Simulation summary

Crystal; Space group; Functional; Mean bond length between the In site and its 2 nearest neighbours [Å]
monoclinic InAuI2; #12; DFT (r2SCAN); 2.941